Calculated properties

## CuCdPS4 (I-4), Cu vacancy
the study of a defect (r2SCAN, against HSE06's band edges) results
defect formation energy at mid-gap under the most favorable growth conditions: -0.43 eV